Computed values

1. TiN(111), with a full layer of F in the places of the next N versus amorphous SiO2 with 4.1 OH per nm², initial uptake of tricarbonyl(trimethylenemethane)ruthenium with no inhibitor, precursor at 10 Pa: transition-state theory on r2SCAN+rVV10 (no better than guessing on published processes) (remark: this method missed its lab check on sticking probabilities; first steps on ideal surfaces, not a film's selectivity; one patch of a glass that a learned potential made; the limits are for a further step that takes 1 s or no time; the reference surface relaxed to a lower form; the slab has a lower form; this approach missed its lab check on selectivity; uptake on F-covered TiN may be too high) lower limit of log10 of the uptake rate on F-covered TiN over that on SiO2 (250 °C) -10.8, lower limit of log10 of the uptake rate on F-covered TiN over that on SiO2 (350 °C) -8.6, upper limit of log10 of the uptake rate on F-covered TiN over that on SiO2 (250 °C) -9.3, upper limit of log10 of the uptake rate on F-covered TiN over that on SiO2 (350 °C) -5.3